{"formula": "bare (111)-oriented rhodium surface", "case": "surface Rh atom (bonded to 9 Rh, and to N of the adsorbate; 0.1 Å above the adsorbate-free surface's top heavy atom) beside intact adsorbed NH3, surface concentration Γ = 1.01 nm⁻²", "xc": "r2SCAN+rVV10", "d_min(Rh–Rh) [angstrom]": 2.70, "maximum Rh–Rh bond length [angstrom]": 2.72, "Rh(surface)-N(adsorbate) bond distance [angstrom]": 2.13}